Computed values

DFT-PBEsol run on Sr2HfTiO6 in Pmm2, +1.5% shear strain between [010] and [100] finished: strain-induced change in total energy = 0.853 meV atom⁻¹, shear stress = 1.411 GPa